First-principles data

- reaction CO* → C* + O* on Si-terminated TaSi2(10-12) precovered with 5.9 O per nm², 1.53 nm² cell: r²SCAN+rVV10//rev-vdW-DF2 (remark: the same calculation in rev-vdW-DF2 missed its lab check on clean surfaces' barriers; the barrier may be too high, as the path starts above the reactants' lowest state; the surface itself rearranges; any barrier to entering the layer is left out) energy of the activated complex relative to the reactant in the gas phase -0.23 eV
- reaction Pt(CH2CHCH2)2* → Pt(CH2CHCH2)* + CH2CHCH2* on Si-terminated PtSi(011) (axes b < a < c) precovered with 3.8 N(CH3)2 per nm², 1.58 nm² cell: RPBE//rev-vdW-DF2 energy of the activated complex relative to the reactant in the gas phase 1.36 eV
- SiHCl3* → SiCl3* + H* on the Sc/Si-terminated ScSi(010) surface (lattice constants c < a < b): optB88-vdW//rev-vdW-DF2 (remark: the same calculation in rev-vdW-DF2 missed its lab check; the path may rise further; it probably has a faster way to split; only an estimate, as no saddle converged; a reactant or product has no intact minimum; further bonds break past the saddle) energy of the activated complex relative to the reactant in the gas phase -3.02 eV
- reaction chd* → cyclo[CH2CHCHCHCHCH]* + H* on Mo(110) precovered with 1.7 PhEt per nm², 1.75 nm² cell, PhEt: ethylbenzene, chd: 1,3-cyclohexadiene: rev-vdW-DF2 (remark: this method missed its lab check on clean surfaces' barriers; the layer rearranges into a higher form than its reference, and a lower one may exist; the search may have missed a lower arrangement of the layer; any barrier to entering the layer is left out) energy of the activated complex relative to the reactant in the gas phase -1.94 eV